Computed values

PBEsol gives Li2GeO3 in #15 a G of 83 GPa and a modulus of elasticity in tension of 201 GPa.